crystal & symmetry & case & functional & remark & E_form (E_F at midgap) [eV] \\
\hline
Mg2CdO3 & P-3m1 & Mg interstitial (Mg(i)), in the growth that favours it most & r²SCAN with HSE06 band edges & further charges may be stable & 5.07 \\
half-Heusler NbFeSb & - & Te on the Sb site (TeSb), in the growth that favours it most & r²SCAN with HSE06 band edges & - & 0.43 \\
SrTiO3 & Imma & Li on Sr's site, in the growth that favours it most & r²SCAN with HSE06 band edges & By its imaginary polar vibration the perfect crystal would distort at 0 K, and these numbers are for the undistorted form & 1.11 \\
Lu2Ti4O11 & C2/c & interstitial H (H(i)), in the growth that favours it most & r²SCAN with HSE06 band edges & further charges may be stable & -0.19 \\